Calculated properties

formula	space group	system	theory	result
GaAl3P2As2	P3m1	-	HSE06	average volume per atom 21.7 Å³ per atom
TaMo<sub>2</sub>C	-	thin (11-20)-oriented layer, about 8 Å thick (on the ordered crystal's own axes), with V for the outermost Mo	r2SCAN	electronic DOS in a window of about ±0.2 eV centered on the Fermi energy 0.764 states/eV per atom; spin polarisation near the Fermi level 12.72 %; maximum local spin moment 1.110 μB
orthorhombic Hf<sub>2</sub>Zr<sub>2</sub>CN	Cmmm	(100) surface plane, 3.8 Å film	PBEsol	electronic DOS in a window of about ±0.2 eV centered on the Fermi energy 0.996 states/eV per atom
hexagonal Y<sub>2</sub>Pt<sub>3</sub>Al	P6<sub>3</sub>/mmc	germanium atom occupying an aluminum lattice site, 25% Ge	r2SCAN	a 5.542 Å; c 8.325 Å; average distance from the impurity site to the 6 nearest atoms 2.674 Å; atomic volume change ΔΩ/Ω<sub>0</sub> -0.001 %